Relaxed structures from a DFT study of Ni on Si's site at the Si core of the 90° Shockley partial in SiC (F-43m)

They can include metastable forms and reference structures, such as a clean host or a free molecule. Learned potentials proposed many of the starting structures, and made any amorphous part.

The defect in the dipole's cell (C288NiSi287), relaxed in r2SCAN:
576
Lattice="15.0888 -15.1411 0.0158 16.9147 15.1411 -0.0209 0 0 12.3218" pbc="T T T"
Si 17.465 -12.285 0.015
C 12.055 -10.415 0.011
C 17.397 -10.398 0.01
Si 13.837 -9.778 0.01
C 8.443 -7.88 0.017
C 13.824 -7.883 0.007
Si 15.609 -7.255 0.006
Si 20.908 -7.258 0.004
C 15.645 -5.364 0.004
C 20.928 -5.384 0.007
Si 22.701 -4.789 0.023
Si 6.614 -4.681 0.011
Si 17.432 -4.735 0.003
C 22.753 -2.902 0.024
C 27.847 -2.918 0.007
C 6.556 -2.779 0.008
Si 2.886 -2.192 0.011
Si 14.025 -2.2 0
C 2.632 -0.306 0.033
C 14.268 -0.314 0.002
Si 0.821 0.322 0.005
Si 6.133 0.383 0.027
C 16.267 2.21 -0.003
C 27.269 2.158 0.006
Si 18.073 2.843 -0.007
Si 29.045 2.829 -0.005
Si 12.795 2.881 -0.004
C 12.85 4.749 0.003
C 18.15 4.734 0
C 23.548 4.683 0.029
Si 25.351 5.332 0.005
Si 9.347 5.375 -0.007
Si 14.619 5.37 0.001
Si 19.949 5.357 0.004
C 9.341 7.234 -0.001
C 14.632 7.249 0.005
C 19.969 7.257 0.002
Si 11.104 7.847 0.02
Si 16.399 7.886 0
Si 21.76 7.894 0.007
C 11.082 9.712 0.047
C 16.365 9.774 -0.004
C 21.741 9.8 -0.004
Si 12.828 10.353 0.006
Si 18.131 10.411 -0.007
C 18.038 12.3 -0.015
Si 14.473 12.907 -0.017
Si 10.826 0.485 0.073
Si 23.543 2.757 0.065
Si 24.523 -2.325 0.17
C 25.056 -0.501 0.606
Ni 8.74 0.383 1.222
C 26.591 -0.494 1.316
C 13.055 -12.935 1.547
C 14.74 -10.406 1.549
C 20.035 -10.369 1.535
Si 16.508 -9.772 1.549
C 11.13 -7.886 1.548
C 16.492 -7.885 1.546
C 21.779 -7.889 1.54
Si 12.93 -7.253 1.548
Si 18.263 -7.252 1.545
C 12.966 -5.352 1.546
C 18.293 -5.37 1.543
C 7.551 -5.295 1.549
Si 20.068 -4.755 1.545
Si 9.364 -4.658 1.515
Si 14.771 -4.73 1.544
C 20.149 -2.87 1.539
C 14.876 -2.837 1.544
C 9.409 -2.728 1.464
Si 11.309 -2.158 1.522
Si 16.692 -2.206 1.537
C 22.17 -0.382 1.488
C 16.925 -0.319 1.522
Si 13.445 0.339 1.538
Si 18.754 0.31 1.496
Si 30.178 0.311 1.511
C 3.27 2.229 1.536
C 13.624 2.221 1.537
C 18.955 2.199 1.526
C 8.461 2.301 1.523
Si 15.411 2.849 1.537
Si 20.791 2.805 1.532
Si 4.994 2.902 1.523
C 15.488 4.735 1.541
C 20.844 4.71 1.542
C 26.243 4.667 1.539
C 10.218 4.776 1.542
Si 6.702 5.392 1.513
Si 11.983 5.372 1.548
Si 17.27 5.368 1.54
C 17.29 7.259 1.54
C 22.667 7.254 1.549
Si 13.746 7.87 1.547
Si 19.072 7.893 1.54
C 13.715 9.747 1.548
C 19.045 9.79 1.536
Si 15.464 10.394 1.536
Si 20.827 10.436 1.535
C 15.374 12.28 1.524
Si 17.114 12.931 1.523
C 16.893 14.821 1.518
Si 14.818 -12.296 1.551
Si 11.132 -9.803 1.552
Si 23.548 -7.298 1.551
Si 7.545 -7.229 1.559
C 23.543 -5.449 1.559
Si 25.293 -4.84 1.625
C 3.837 -2.807 1.554
Si 21.924 -2.274 1.553
Si 26.966 -2.33 1.555
Si 5.628 -2.136 1.569
C 5.375 -0.251 1.609
C 11.641 -0.284 1.552
Si 3.504 0.345 1.561
Si 26.269 2.727 1.552
Si 10.185 2.911 1.55
Si 22.653 5.33 1.567
C 11.987 7.237 1.557
C 25.264 -2.996 1.715
C 24.383 2.107 1.656
Si 23.919 0.232 1.869
Si 8.587 -2.082 3.036
C 9.102 -0.257 3.044
C 29.281 -0.336 3.011
Si 21.337 0.268 3.017
Si 27.403 0.264 2.963
Si 7.586 2.942 3.042
C 15.719 -12.927 3.089
Si 17.469 -12.287 3.094
C 12.051 -10.422 3.089
C 17.397 -10.403 3.088
Si 13.835 -9.783 3.088
Si 19.152 -9.762 3.083
C 8.442 -7.883 3.096
C 13.824 -7.887 3.086
C 19.133 -7.889 3.084
Si 15.608 -7.256 3.085
Si 20.897 -7.277 3.081
Si 10.237 -7.23 3.085
C 15.646 -5.366 3.082
C 20.905 -5.418 3.085
C 10.257 -5.302 3.073
Si 22.67 -4.847 3.092
Si 12.079 -4.701 3.084
Si 17.432 -4.736 3.082
Si 6.653 -4.635 3.096
C 22.676 -3.021 3.089
C 27.85 -2.904 3.102
C 12.157 -2.8 3.087
C 17.533 -2.848 3.077
C 6.646 -2.67 3.097
Si 2.874 -2.196 3.088
Si 14.013 -2.193 3.083
Si 19.324 -2.224 3.075
C 2.635 -0.305 3.083
C 14.256 -0.307 3.088
C 19.541 -0.336 3.053
Si 0.831 0.323 3.068
Si 16.083 0.324 3.072
Si 10.819 0.375 3.098
C 11.023 2.248 3.082
C 16.274 2.211 3.072
C 21.655 2.156 3.095
C 27.244 2.163 3.065
C 5.827 2.348 3.08
Si 18.079 2.84 3.07
Si 29.034 2.819 3.061
Si 12.786 2.86 3.084
C 12.847 4.738 3.086
C 18.155 4.734 3.077
C 23.545 4.682 3.128
C 7.579 4.802 3.053
Si 25.352 5.329 3.087
Si 9.343 5.394 3.075
Si 14.617 5.364 3.083
Si 19.954 5.358 3.081
C 9.339 7.249 3.083
C 14.63 7.245 3.085
C 19.976 7.264 3.08
Si 11.107 7.845 3.102
Si 16.397 7.883 3.081
Si 21.771 7.906 3.085
C 11.092 9.698 3.129
C 16.362 9.771 3.077
C 21.764 9.83 3.077
Si 12.828 10.357 3.094
Si 18.127 10.408 3.074
C 18.031 12.297 3.064
Si 14.468 12.916 3.056
Si 6.034 0.502 3.225
Si 23.531 2.758 3.185
Si 24.357 -2.349 3.267
C 23.843 -0.514 3.731
Si 8.105 0.528 4.326
C 22.302 -0.502 4.403
C 26.735 -0.38 4.548
C 13.04 -12.939 4.622
Si 14.81 -12.301 4.628
C 14.735 -10.41 4.629
C 20.029 -10.364 4.634
Si 11.15 -9.782 4.63
Si 16.505 -9.775 4.628
C 11.141 -7.874 4.623
C 16.489 -7.887 4.626
C 21.778 -7.879 4.624
Si 18.259 -7.255 4.623
Si 23.547 -7.284 4.638
Si 7.544 -7.232 4.637
Si 12.936 -7.248 4.624
C 12.971 -5.351 4.618
C 18.287 -5.375 4.623
C 23.545 -5.429 4.645
C 7.55 -5.301 4.634
Si 20.061 -4.767 4.622
Si 9.364 -4.661 4.624
Si 14.774 -4.729 4.621
C 20.135 -2.893 4.619
C 3.808 -2.832 4.625
C 14.881 -2.839 4.616
C 9.401 -2.729 4.627
Si 21.906 -2.33 4.61
Si 26.961 -2.273 4.632
Si 16.693 -2.204 4.616
Si 5.575 -2.146 4.631
Si 11.294 -2.143 4.646
C 16.924 -0.318 4.61
Si 3.422 0.335 4.646
Si 13.428 0.341 4.643
Si 18.733 0.315 4.597
Si 30.156 0.309 4.57
C 3.254 2.229 4.625
C 13.639 2.222 4.621
C 18.943 2.205 4.614
C 8.437 2.335 4.586
Si 15.421 2.848 4.617
Si 20.771 2.819 4.619
Si 26.339 2.807 4.637
Si 4.979 2.908 4.626
Si 10.194 2.912 4.612
C 15.493 4.735 4.621
C 20.837 4.72 4.626
C 26.279 4.711 4.622
C 10.215 4.774 4.615
Si 22.646 5.341 4.649
Si 6.697 5.402 4.601
Si 11.984 5.374 4.628
Si 17.273 5.366 4.619
C 11.988 7.238 4.639
C 17.29 7.256 4.62
C 22.664 7.259 4.63
Si 13.748 7.869 4.627
Si 19.07 7.887 4.62
C 13.718 9.743 4.628
C 19.038 9.78 4.614
Si 15.464 10.397 4.616
Si 20.816 10.422 4.615
C 15.372 12.287 4.602
Si 17.114 12.932 4.602
C 16.893 14.825 4.582
Si 25.302 -4.827 4.684
C 25.279 -2.974 4.739
C 5.165 -0.284 4.684
C 11.591 -0.262 4.682
C 24.557 2.142 4.741
Si 24.988 0.258 4.954
C 7.798 -0.287 6.003
Si 21.509 0.259 6.047
C 10.274 -5.329 6.149
Si 8.316 -2.137 6.102
C 19.626 -0.338 6.099
C 29.365 -0.339 6.127
Si 16.089 0.324 6.148
Si 27.569 0.263 6.082
C 21.686 2.158 6.137
Si 7.582 2.945 6.12
C 7.575 4.799 6.138
C 18.032 12.298 6.147
Si 14.474 12.908 6.144
C 15.708 -12.927 6.171
Si 17.457 -12.285 6.174
C 12.055 -10.415 6.171
C 17.394 -10.397 6.17
Si 13.838 -9.779 6.171
Si 19.146 -9.741 6.165
C 8.443 -7.882 6.178
C 13.824 -7.883 6.166
C 19.137 -7.868 6.165
Si 15.609 -7.254 6.166
Si 20.906 -7.253 6.164
Si 10.242 -7.241 6.164
C 15.645 -5.362 6.164
C 20.928 -5.38 6.167
Si 22.701 -4.787 6.183
Si 6.601 -4.695 6.173
Si 12.091 -4.714 6.159
Si 17.432 -4.734 6.163
C 22.753 -2.9 6.184
C 27.848 -2.916 6.168
C 6.523 -2.806 6.169
C 12.195 -2.823 6.154
C 17.536 -2.844 6.158
Si 2.875 -2.195 6.173
Si 14.032 -2.196 6.158
Si 19.335 -2.222 6.151
C 2.614 -0.308 6.192
C 14.296 -0.313 6.157
Si 0.812 0.322 6.165
Si 6.035 0.362 6.19
C 16.277 2.212 6.157
C 27.269 2.158 6.166
C 5.87 2.259 6.153
C 11.076 2.352 6.158
Si 18.077 2.843 6.154
Si 23.542 2.756 6.226
Si 29.046 2.829 6.155
Si 12.826 2.901 6.16
C 18.152 4.734 6.161
C 23.548 4.682 6.189
C 12.868 4.767 6.167
Si 25.351 5.331 6.166
Si 9.342 5.392 6.152
Si 14.63 5.38 6.163
Si 19.949 5.355 6.165
C 9.34 7.245 6.16
C 14.637 7.257 6.167
C 19.966 7.253 6.163
Si 11.104 7.854 6.181
Si 16.401 7.889 6.161
Si 21.756 7.888 6.168
C 11.083 9.716 6.208
C 16.365 9.775 6.157
C 21.731 9.789 6.158
Si 12.829 10.356 6.166
Si 18.129 10.409 6.154
Si 24.524 -2.324 6.331
Si 10.917 0.504 6.278
C 25.057 -0.5 6.767
Si 8.818 0.51 7.314
C 26.592 -0.493 7.477
C 9.413 -2.74 7.607
C 22.168 -0.382 7.649
C 8.45 2.322 7.633
C 13.054 -12.935 7.709
Si 14.816 -12.296 7.713
C 14.739 -10.406 7.711
C 20.028 -10.362 7.694
Si 11.132 -9.805 7.713
Si 16.507 -9.771 7.711
C 11.131 -7.888 7.707
C 16.492 -7.884 7.707
C 21.775 -7.877 7.702
Si 12.931 -7.254 7.707
Si 18.262 -7.25 7.707
Si 23.546 -7.291 7.713
Si 7.545 -7.231 7.72
C 12.968 -5.353 7.705
C 18.292 -5.368 7.704
C 23.543 -5.444 7.721
C 7.552 -5.299 7.708
Si 20.067 -4.754 7.707
Si 9.37 -4.664 7.667
Si 14.773 -4.729 7.705
C 20.148 -2.869 7.7
C 3.825 -2.815 7.717
C 14.879 -2.836 7.704
Si 21.924 -2.273 7.714
Si 26.967 -2.329 7.716
Si 11.338 -2.152 7.678
Si 16.695 -2.204 7.698
Si 5.608 -2.143 7.73
C 11.759 -0.298 7.733
C 16.932 -0.317 7.685
Si 3.474 0.343 7.726
Si 13.5 0.329 7.709
Si 18.757 0.311 7.658
Si 30.178 0.312 7.674
C 3.256 2.229 7.696
C 13.648 2.22 7.7
C 18.957 2.2 7.689
Si 26.269 2.727 7.713
Si 20.792 2.805 7.694
Si 4.975 2.909 7.68
Si 15.424 2.851 7.7
Si 10.199 2.95 7.685
C 15.495 4.737 7.703
C 20.845 4.71 7.704
C 26.244 4.666 7.7
C 10.219 4.798 7.701
Si 22.653 5.329 7.728
Si 6.692 5.409 7.674
Si 11.988 5.383 7.705
Si 17.274 5.369 7.701
C 11.99 7.245 7.718
C 17.291 7.26 7.702
C 22.667 7.252 7.71
Si 13.748 7.874 7.708
Si 19.072 7.892 7.701
C 13.716 9.751 7.71
C 19.042 9.787 7.697
Si 15.465 10.396 7.698
Si 20.822 10.431 7.697
C 15.374 12.282 7.686
Si 17.113 12.931 7.686
C 16.893 14.822 7.683
Si 25.293 -4.838 7.787
C 5.313 -0.258 7.774
C 24.382 2.107 7.817
C 25.264 -2.994 7.876
Si 23.918 0.232 8.029
C 9.115 -0.284 9.008
Si 27.404 0.264 9.125
Si 13.835 -9.783 9.25
Si 19.151 -9.76 9.247
C 13.824 -7.887 9.247
C 19.132 -7.888 9.247
Si 15.608 -7.256 9.247
Si 20.897 -7.276 9.247
Si 10.238 -7.233 9.244
C 15.645 -5.365 9.244
C 20.904 -5.418 9.248
C 10.26 -5.308 9.229
Si 12.083 -4.706 9.243
Si 17.431 -4.735 9.244
C 12.169 -2.807 9.248
C 17.533 -2.847 9.24
C 6.654 -2.666 9.249
Si 14.024 -2.193 9.246
Si 19.324 -2.224 9.238
Si 8.609 -2.105 9.177
C 19.542 -0.335 9.217
C 29.281 -0.336 9.173
Si 0.83 0.323 9.238
Si 10.868 0.347 9.227
Si 16.098 0.324 9.244
Si 21.337 0.268 9.179
C 11.015 2.237 9.216
C 16.28 2.211 9.239
C 27.244 2.163 9.226
C 5.815 2.36 9.227
Si 18.083 2.841 9.234
Si 29.034 2.819 9.223
Si 12.786 2.856 9.232
Si 7.569 2.956 9.174
C 12.845 4.735 9.243
C 18.157 4.735 9.239
C 7.577 4.808 9.205
Si 25.352 5.328 9.248
Si 9.34 5.401 9.235
Si 14.617 5.363 9.241
Si 19.955 5.359 9.243
C 14.629 7.245 9.246
C 9.339 7.254 9.244
C 19.977 7.265 9.241
Si 16.397 7.883 9.242
Si 21.772 7.907 9.246
C 16.363 9.771 9.238
C 21.766 9.831 9.236
Si 18.128 10.408 9.235
C 18.032 12.297 9.228
Si 14.468 12.917 9.218
C 15.718 -12.926 9.254
Si 17.468 -12.287 9.258
C 12.051 -10.422 9.251
C 17.397 -10.402 9.251
C 8.443 -7.884 9.257
Si 22.67 -4.847 9.254
Si 6.656 -4.635 9.253
C 22.676 -3.02 9.25
C 27.85 -2.903 9.264
Si 2.875 -2.196 9.253
C 2.636 -0.305 9.26
C 14.288 -0.309 9.268
C 21.655 2.157 9.257
Si 23.531 2.757 9.347
C 23.545 4.682 9.29
Si 11.107 7.847 9.263
C 11.092 9.699 9.291
Si 12.828 10.358 9.256
Si 24.357 -2.348 9.429
Si 6.015 0.509 9.351
C 23.843 -0.514 9.893
Si 8.12 0.512 10.322
C 22.302 -0.503 10.565
C 26.734 -0.381 10.709
Si 30.157 0.309 10.733
C 8.428 2.319 10.691
Si 10.175 2.901 10.744
C 16.893 14.824 10.749
C 13.04 -12.938 10.785
Si 14.812 -12.301 10.791
C 14.736 -10.41 10.791
C 20.032 -10.364 10.797
Si 11.15 -9.781 10.792
Si 16.505 -9.775 10.791
C 11.14 -7.873 10.785
C 16.489 -7.888 10.788
C 21.781 -7.888 10.789
Si 18.26 -7.256 10.786
Si 23.548 -7.287 10.802
Si 7.545 -7.23 10.798
Si 12.935 -7.248 10.786
C 12.971 -5.351 10.782
C 18.287 -5.376 10.785
C 23.545 -5.431 10.807
C 7.554 -5.298 10.793
Si 20.061 -4.768 10.785
Si 25.302 -4.828 10.845
Si 9.371 -4.668 10.78
Si 14.774 -4.73 10.784
C 20.135 -2.894 10.782
C 3.824 -2.823 10.786
C 14.882 -2.84 10.783
C 9.422 -2.747 10.768
Si 21.906 -2.33 10.772
Si 26.961 -2.273 10.793
Si 11.297 -2.165 10.8
Si 16.695 -2.205 10.781
Si 5.6 -2.133 10.791
C 11.552 -0.275 10.839
C 16.929 -0.319 10.782
Si 3.449 0.339 10.817
Si 13.426 0.341 10.802
Si 18.736 0.315 10.764
C 3.262 2.23 10.788
C 13.622 2.219 10.781
C 18.944 2.205 10.778
Si 15.414 2.846 10.777
Si 20.772 2.82 10.782
Si 26.339 2.807 10.799
Si 4.986 2.91 10.786
C 15.488 4.733 10.782
C 20.838 4.721 10.788
C 26.279 4.712 10.783
C 10.212 4.764 10.768
Si 22.646 5.342 10.81
Si 6.704 5.389 10.765
Si 11.978 5.368 10.784
Si 17.271 5.365 10.78
C 11.986 7.233 10.799
C 17.289 7.256 10.781
C 22.665 7.261 10.791
Si 13.746 7.865 10.787
Si 19.071 7.889 10.781
C 13.718 9.74 10.789
C 19.043 9.784 10.775
Si 15.464 10.396 10.777
Si 20.823 10.429 10.775
C 15.373 12.286 10.764
Si 17.115 12.932 10.764
C 25.279 -2.975 10.901
C 5.213 -0.27 10.854
C 24.557 2.142 10.902
Si 24.988 0.258 11.115
C 7.951 -0.276 11.99
Si 8.37 -2.122 12.243
Si 21.51 0.259 12.209
Si 27.568 0.263 12.243
C 15.714 -12.927 12.333
Si 19.151 -9.744 12.329
C 19.138 -7.87 12.327
Si 10.241 -7.239 12.327
C 10.27 -5.326 12.315
Si 12.089 -4.715 12.323
C 12.187 -2.821 12.321
C 17.537 -2.845 12.321
Si 19.335 -2.222 12.313
C 19.629 -0.339 12.263
C 29.363 -0.34 12.288
Si 16.078 0.322 12.313
C 21.687 2.158 12.298
C 5.884 2.26 12.311
C 11.02 2.311 12.31
Si 7.611 2.887 12.282
C 7.59 4.764 12.302
